| formula | system | method | remark | result |
|---|---|---|---|---|
| amorphous indium zinc oxide (5:1 In:Zn) with one O replaced by N | 3-fold O site, pre-defect bonds to In of 2.09/2.10/2.16 Å | DD-PBE0 | a learned potential made the glass; not checked against measurements, and a related check on crystals missed; a single hole may be bound too weakly; one site in one model; may include the glass's own relaxation | effective electron–electron correlation energy U -1.04 eV |
| oxygen interstitial defect in a-In-Zn-O, In/Zn = 1/1 | at a site where it rests at charge 0 as a peroxide ion, with O bonded to Zn at 2.08 Å, In at 2.18 Å, and O bonded to Zn at 1.96 Å, In at 2.19 Å, Zn at 2.36 Å | HISS | a learned potential made the glass; not checked against measurements, and a related check on crystals missed; a single hole may be bound too weakly; one site in one model | effective electron–electron correlation energy U -1.41 eV |
| O vacancy near the interface of HfO₂/SiO₂ on the Si(001) substrate | in amorphous HfO₂, 4.5 Å from the first SiO₂/HfO₂ interface (interface 2), site coordinated by 3 Hf | DFT-HSE06 | one site in one model; a nearby site is lower; a lower state of another sort isn't counted; not converged with the cell's size; a lower structure may be missing; this method missed its lab check | effective Hubbard correlation energy U of the defect at charge +1 -0.60 eV |
| amorphous indium gallium oxide (1:5 In:Ga) with one O replaced by N | at an O position whose bonds measured 1.87 and 1.89 Å to Ga and 2.13 Å to In before the defect was introduced | DD-PBE0 | a learned potential made the glass; not checked against measurements, and a related check on crystals missed; a single hole may be bound too weakly; one site in one model | effective electron–electron correlation energy U -0.24 eV |